DFT results

trigonal Sc₃Zn₂Ga [P3̄m1] / DFT (LDA) / D(E) averaged from about 0.4 eV below to about 0.4 eV above EF 0.760 states/eV per atom
orthorhombic BaMgO₂ [Pnma] / SevenNet-0 (machine-learned potential) / cell volume per atom 16.4 Å3/atom
Hf3VS2Se6 [Cm], sheet, 1 layer / r2SCAN+D3(BJ)-ATM / computed band gap 0.00 eV
monoclinic ordered ZnS₀.₂₅Se₀.₇₅ [Cm] / DFT-PBEsol / computed largest gap near EF 1.354 eV / computed E_LUMO − E_HOMO 1.354 eV
(010) orthorhombic Ba₂IrPdIn₄ surface [Amm2], 4.5 Å film / DFT (r2SCAN) / D(E) averaged from about 0.2 eV below to about 0.2 eV above EF 0.529 states/eV per atom
(100) tetragonal Au₄GaSnSb₂ surface [I4/mmm], 14.0 Å film / HISS (remark: doubtful) / D(E) averaged from about 0.2 eV below to about 0.2 eV above EF 0.401 states/eV per atom
tetragonal AgTlI₂ [I4/mcm] / hybrid DFT (HSE06) / computed band gap 2.24 eV
triclinic SrPt₂In₂ [P1̄] / hybrid DFT (HSE06) / D(E) averaged from about 0.4 eV below to about 0.4 eV above EF 0.399 states/eV per atom
monoclinic TaNi₂Te₃ [P2₁/m] / r2SCAN+D3(BJ) / cell volume per atom 22.5 Å3/atom
rhombohedral MgPbF₆ [R3̄], Sn_Pb center, 1 in 4 / DFT (r2SCAN) / a-axis lattice constant 5.184 Å / unit-cell parameter c 14.07 Å / mean dopant–neighbour distance over the 6 closest atoms 1.976 Å / volumetric strain based on volume per atom -0.682 %
(100) orthorhombic ordered In₀.₆Ga₀.₄P surface [Imm2], 8.0 Å film / hybrid DFT (HSE06) / surface energy γ 0.70 J/m²
(110) tetragonal ScAuAg surface [P4/mmm], 9.9 Å film / hybrid DFT (HSE06) / D(E) averaged from about 0.2 eV below to about 0.2 eV above EF 0.473 states/eV per atom
Z-phase TaCrN [P4/nmm], (100) surface, 6.0 Å film / PET-OMat-S (machine-learned potential) / surface energy γ 2.86 J/m²
tetragonal MgAgBi [P4/nmm] / DFT (r2SCAN) / D(E) averaged from about 0.4 eV below to about 0.4 eV above EF 0.184 states/eV per atom
LaSn, (001) slab, about 13 Å thick, with Sr for the outermost La / hybrid DFT (HSE06) / computed band gap 0.00 eV
(100) orthorhombic zirconium disilicide surface [Cmcm], 3.7 Å film / SCAN+rVV10 (remark: doubtful: it includes the strain energy of another functional's geometry) / surface energy γ 2.19 J/m²
tetragonal Ti₃TaRu₄ [P4/mmm], neutral Va_Ta center, 32-atom cell, from the pure elements / r2SCAN+D3(BJ)+SOC (remark: doubtful: it includes the strain energy of another functional's geometry) / E_f 2.37 eV
tetragonal MnNiCu₂ [I4/mmm] / DFT-PBEsol / magnetic moment 1.02 μB per atom
(001) D0a NbNi₃ surface, 4.5 Å film / hybrid DFT (HSE06) (remark: doubtful: it includes the strain energy of another functional's geometry) / surface energy γ 2.73 J/m²
(100) tetragonal Cu₈Si surface [I4/mmm], 3.8 Å film / HSE12 / work function 3.92 eV
cubic strontium metasilicate [Pm3̄m], Lu_Sr center, 1 in 8 / DFT-PBEsol / a-axis lattice constant 3.669 Å / mean dopant–neighbour distance over the 12 closest atoms 2.523 Å / volumetric strain based on volume per atom 1.447 %
tetragonal K₃OBr [P4/mbm], neutral Va_K center (10-fold site), 30-atom cell / DFT-PBEsol / total spin moment per cell 1 Bohr magnetons / largest single-site spin moment (m_max) 0.237 Bohr magnetons
SC16 GaAs [Pa-3], Sb substituting for Ga, 1 in 32 / optB88-vdW (remark: doubtful: it includes the strain energy of another functional's geometry) / ΔE_sub 1.06 eV
rhombohedral TiV₇ [R3̄m], Hf_Ti center, 1 in 4 / SOGGA (remark: doubtful: it includes the strain energy of another functional's geometry) / ΔE_sub 0.51 eV
monoclinic ZnC₄H₂O₄ [C2/c], Si_C center (next to 1 H), 1 in 16 / BEEF-vdW (remark: doubtful: it includes the strain energy of another functional's geometry) / ΔE_sub 1.48 eV
HfVSnS6 [Cm], sheet, 1 layer / HSE06+D3(BJ) / magnetic moment 0.11 μB per atom
Pd12AuIn3 [P4/mmm], Pb substituting for In (site 2 of 2), 1 in 6 / PET-MAD-S 1.6 (machine-learned potential) / ΔE_sub 0.68 eV
Nb4Mo [I4/m], (110) surface, 5.1 Å film / hybrid DFT (HSE06) / D(E) averaged from about 0.2 eV below to about 0.2 eV above EF 1.010 states/eV per atom
orthorhombic Ti₃Ir₂Si₃ [Cmcm], Ag_Ir center, 1 in 12 / vdW-DF-cx (remark: doubtful: it includes the strain energy of another functional's geometry) / ΔE_sub 2.15 eV
hexagonal BaPdGa [P6₃/mmc], Sr_Ba center, 12.5% Sr / rev-vdW-DF2 / D(E) averaged from about 0.4 eV below to about 0.4 eV above EF 0.763 states/eV per atom
Nb3WMo2 [Cm], (010) surface, 4.8 Å film / optB88-vdW (remark: doubtful: it includes the strain energy of another functional's geometry) / surface energy γ 3.15 J/m²
(010) orthorhombic NaCdAs surface [Pnma], 8.9 Å film / MVS / computed band gap 1.14 eV